non-crystalline SiO₂–B₂O₃–Al₂O₃–GeO₂ (60.6 mol% SiO₂, 18.7 mol% B₂O₃, 10.3 mol% Al₂O₃, 10.3 mol% GeO₂) | r2SCAN+rVV10 (remark: a learned potential made the glass) | mass per unit volume 2.31 g/cm³
non-crystalline Ge₂₀Te₄₅S₃₅ (at.%) | r2SCAN+rVV10 (remark: a learned potential made the glass; the alloy has partly unmixed; this method failed its lab check; its conductivities tend to be low) | Allen–Feldman κ at 600 K 0.138 W/m-K